DFT results

boron impurity at the CSL Σ5 (310)[001] symmetric tilt boundary in fcc iridium, A = 0.94 nm² per solute by r2SCAN meta-GGA (remark: this method missed its lab check) → segregation energy at the most stable site, relative to an interstitial site in bulk Ir (negative = favorable segregation) -1.77 eV